Calculated properties

[PBEsol] WMoO₆, atomically thin sheet (remark: doubtful): WF = 7.94 eV
[PBEsol] NiO, sheet: WF = 4.97 eV
[HSE06] MoSSe, atomically thin sheet (remark: doubtful: the step to a band edge, which was taken from another method's bands, may not hold here): WF = 4.46 eV
[revPBE] TiTe₂, atomically thin sheet: WF = 4.54 eV
[PBE+U] TaO₂, atomically thin sheet: WF = 6.84 eV
[r²SCAN] NbSSe, atomically thin sheet, biaxial strain ε∥ = -1.5% (remark: doubtful): WF = 5.69 eV
[PBE+D3(BJ)] V4Se3S3Te2, sheet (remark: doubtful): WF = 5.23 eV
[PBE] NbTe₂, atomically thin sheet: WF = 4.65 eV
[PW91] C, sheet: WF = 4.31 eV
[PBEsol] NbO₂, atomically thin sheet: WF = 7.10 eV
[AM05] NbWS4, sheet: WF = 5.96 eV
[LDA] Ti₂S₃Se, atomically thin sheet: WF = 5.83 eV
[r²SCAN] Sn2ZrTe4Se2, sheet: WF = 5.45 eV
[PBEsol] MoReSe₄, atomically thin sheet: WF = 4.32 eV
[LDA] Re₂SSe₃, atomically thin sheet (remark: doubtful): WF = 4.65 eV
[PW91] Zr₂Sn₂Te₃Se₅, atomically thin sheet, lattice fixed to that of Zr₂Ti₂Te₃Se₅: WF = 5.09 eV
[PBE] TiS₂, atomically thin sheet (remark: doubtful): WF = 5.68 eV
[r²SCAN] ZrSnSe4, sheet, -0.8% biaxial strain in its plane: WF = 5.95 eV
[PBEsol] SnSiSSe₃, atomically thin sheet, biaxial strain ε∥ = +2.4% (remark: doubtful): WF = 5.73 eV
[PBEsol] HfTiSe₂Te₂, atomically thin sheet, biaxial strain ε∥ = +2%: WF = 4.96 eV
[PBEsol] TiSSe, atomically thin sheet, lattice fixed to that of ReSSe (remark: doubtful): WF = 5.09 eV
[r²SCAN+rVV10] WReSe₄, atomically thin sheet, biaxial strain ε∥ = +2.4%: WF = 5.04 eV
[PBE] TaMoSe₄, atomically thin sheet: WF = 5.41 eV
[PBEsol] Sc2C2IBr, sheet, on the lattice of Y2C2IBr (remark: doubtful): WF = 4.97 eV